[r2SCAN meta-GGA] Be3 Pd1 (I4/mmm, no. 139): volume = 9.8 Å³/atom
[r2SCAN meta-GGA] Hf15 Ir16 La8 Mg1 (P-4m2, no. 115): volume = 22.3 Å³/atom
[r2SCAN meta-GGA] Ge1 N1 V3 (Amm2, no. 38), ISPIN = 1: volume = 11.8 Å³/atom
[r2SCAN meta-GGA] S1 Se15 V16 (Fmm2, no. 42): volume = 18.3 Å³/atom
[r2SCAN meta-GGA] Er3Ni7Be2 (R-3m): volume = 13.2 Å³/atom
[DFT (PBEsol)] Cu2 Pt3 Sr1 (P6/mmm, no. 191): volume = 17.1 Å³/atom
[r2SCAN meta-GGA] Ta2Cr2C3 (R-3m): volume = 11.1 Å³/atom
[r2SCAN meta-GGA] LaMnAl11 (C2/m): volume = 17.2 Å³/atom
[r2SCAN meta-GGA] Co1 N2 Zr4 (Cmcm, no. 63): volume = 15.0 Å³/atom
[r²SCAN+rVV10] Cd1 Cu1 Ga1 S3 (Cc, no. 9): volume = 20.4 Å³/atom
[r²SCAN+rVV10] Be1 Se4 Zn3 (I-42m, no. 121): volume = 20.9 Å³/atom
[r2SCAN meta-GGA] Bi2 Ho6 Ni1 (P-62m, no. 189): volume = 27.1 Å³/atom